Calculated properties

[DFT-PBE] Al2PtCo (P4/mmm, tetragonal): V/N = 13 Å³ per atom